{"formula": "Hf₃S₅Te", "sg": "P31m, no. 157", "case": "neutral vacant S site (Va_S) (site 1 of 2), supercell of 27 atoms", "xc": "LDA", "calculated widest gap near the Fermi level [eV]": 0.910, "calculated gap between filled and empty levels [eV]": 0.000}
{"formula": "Ir₂CoAl₄", "sg": "R-3m, no. 166", "xc": "PBEsol", "volume [Å³ per atom]": 14.2}
{"formula": "Ni₄Si", "sg": "I4/m, no. 87", "xc": "HSEsol", "calculated band gap [eV]": 0.00}
{"formula": "P2WO8", "sg": "P-1", "case": "S substituting for O (site 4 of 6), 1 in 32", "xc": "rVV10", "remark": "doubtful: it relaxed to a cell whose proportions differ from the given one's by over 8%", "substitution energy [eV]": 3.75}